DFT results

Ru SIA diffusion along the Σ3(111)[1-10] STGB of CsCl-type RuAl
functional: r²SCAN
remark: not checked against measurements
segregation energy relative to the same defect in bulk RuAl (negative = favourable): -3.92 eV